DFT results

Calculations on Ge1 N4 Si2 in P2$_1$/m, monoclinic (-2.4% biaxial strain in the (100) plane) with GFN1-xTB (tight binding) yield a conduction-band effective mass of 1.11 m0.